Calculated properties

With PBE, we obtain for LuTaO4 (space group P21/c) a Lu-site bond length averaged over the 7 nearest neighbours of 2.347 angstrom.
Calculations on Lu2Si2O7 (space group P2_1/m) with r2SCAN yield a Lu-site bond length averaged over the 7 nearest neighbours of 2.302 angstrom.